DFT results

crystal  space group  method  CBM effective mass [m₀]
CuHg2AlTe4  I-42m  LDA  0.03